Computed values

the transition state of the gas-phase protolysis NiCp2 + CH3CH2OH → Ni(CH3CH2O)Cp + CpH, triplet path
functional: ωB97X-D3(BJ)
length of the forming H–C bond: 1.29 Å
MBO(H···C) for the bond being formed: 0.59

reactant complex (RC) of the protolysis Al(CH3)2Cl(g) + H2O2(g) → Al(CH3)(OOH)Cl(g) + CH4(g), in the singlet electronic state
functional: ωB97X-D3(BJ)
hydrogen–carbon distance for the bond that the reaction forms: 2.97 Å
Mayer bond order of the H–C bond formed in the reaction: 0.00

transition state of the gas-phase protolysis Pt(MeCp)(CH3)3 + (CH3)2NNH2 → Pt(CH3N(CH3)NH)(MeCp)(CH3)2 + CH4, singlet reaction channel
functional: ωB97X-D3(BJ)
length of the forming H–C bond: 1.42 Å
MBO(H···C) for the bond being formed: 0.49

product complex of the gas-phase protolysis Sc(MeCp)3 + CH3OH → Sc(CH3O)(MeCp)2 + MeCpH, singlet; MeCpH: 1-methylcyclopentadiene
functional: ωB97X-D3(BJ)
hydrogen–carbon distance for the bond that the reaction forms: 1.10 Å
Mayer bond order of the H–C bond formed in the reaction: 0.89

reactant complex of the gas-phase protolysis Pt(CH3)2(cod) + H2O2 → Pt(CH3)(OOH)(cod) + CH4, singlet; cod: 1,5-cyclooctadiene
functional: ωB97X-D3(BJ)
hydrogen–carbon distance for the bond that the reaction forms: 2.73 Å
Mayer bond order of the H–C bond formed in the reaction: 0.00

transition state of the gas-phase protolysis Ni(CH2CHCH2)Cp + HBr → NiCpBr + CH3CHCH2, via the spin-triplet route
functional: ωB97X-D3(BJ)
length of the forming H–C bond: 2.31 Å
MBO(H···C) for the bond being formed: 0.06

transition state of the gas-phase protolysis Ru(CH3)Cp(CO)2 + HCOOH → Ru(HCOO)(CH3)(CO)2 + CpH, singlet reaction channel
functional: ωB97X-V
length of the forming H–C bond: 1.60 Å
MBO(H···C) for the bond being formed: 0.32

TS of the protolysis In(CH3)3(g) + (CH3)2NNH2(g) → In(CH3N(CH3)NH)(CH3)2(g) + CH4(g), singlet reaction channel
functional: ωB97X-D3(BJ)
length of the forming H–C bond: 1.42 Å
MBO(H···C) for the bond being formed: 0.51

transition state of the gas-phase protolysis Pt(MeCp)(CH3)(NH2)2 + NH3 → Pt(MeCp)(NH2)3 + CH4, singlet reaction channel
functional: ωB97X-D3(BJ)
length of the forming H–C bond: 1.38 Å
MBO(H···C) for the bond being formed: 0.50

the transition state of the gas-phase protolysis ScCp3 + CH3OH → Sc(CH3O)Cp2 + CpH, singlet path
functional: ωB97X-D3(BJ)
length of the forming H–C bond: 1.34 Å
MBO(H···C) for the bond being formed: 0.55

reactant complex of the gas-phase protolysis Al(CH3CH(CH3)O)(CH3)2 + CH3SH → Al(CH3CH(CH3)O)(CH3S)(CH3) + CH4, in the singlet electronic state
functional: ωB97X-D3(BJ)
hydrogen–carbon distance for the bond that the reaction forms: 3.34 Å
Mayer bond order of the H–C bond formed in the reaction: 0.00

reactant complex of the gas-phase protolysis Ni(EtCp)2 + N2H4 → Ni(NH2NH)(EtCp) + EtCpH, triplet; EtCpH: 1-ethylcyclopentadiene
functional: ωB97X-D3(BJ)
hydrogen–carbon distance for the bond that the reaction forms: 2.68 Å
Mayer bond order of the H–C bond formed in the reaction: 0.00